Computed values

- Ca2 Ga1 P3 Pt7 (#22), S_{P} defect (4-fold site), 1 in 12: r2SCAN+SOC near-Fermi-level density of states (DOS, window half-width ≈ 0.4 eV) 0.301 states/eV per atom
- Hf4SiP (P4/mcc), V substituting for Hf, 1 in 16: r2SCAN+D3(BJ)-ATM+SOC near-Fermi-level density of states (DOS, window half-width ≈ 0.4 eV) 0.422 states/eV per atom
- La3 Si4 Sr3 (#5), V_{Si}[0] defect (site 2 of 3), 30-atom cell: HISS near-Fermi-level density of states (DOS, window half-width ≈ 0.4 eV) 0.359 states/eV per atom
- Ni3 Rh1 Se8 (#164): r2SCAN+rVV10 near-Fermi-level density of states (DOS, window half-width ≈ 0.4 eV) 0.369 states/eV per atom, Hill-averaged shear modulus GH 27.60 GPa, Hill-averaged Young's modulus 71.65 GPa, single-crystal elastic constant C11 168.0 GPa, single-crystal elastic constant C12 61.25 GPa, single-crystal elastic constant C13 28.31 GPa
- Mg1 Sc2 Zr1 (#123), Ti_{Zr} defect, 1 in 8: r2SCAN meta-GGA near-Fermi-level density of states (DOS, window half-width ≈ 0.4 eV) 1.013 states/eV per atom
- PtAu2Zn (P4mm): SCAN+rVV10 near-Fermi-level density of states (DOS, window half-width ≈ 0.4 eV) 0.303 states/eV per atom
- C1 Ge5 Si5 Sn1 (#25), Si_{Sn}[0] defect, 48-atom cell: HSEsol near-Fermi-level density of states (DOS, window half-width ≈ 0.4 eV) 0.051 states/eV per atom
- Hf1 Pd1 Si1 (#11), Ga_{Si} defect (next to 4 Hf and 5 Pd), 1 in 12: HSE06 hybrid DFT near-Fermi-level density of states (DOS, window half-width ≈ 0.4 eV) 0.205 states/eV per atom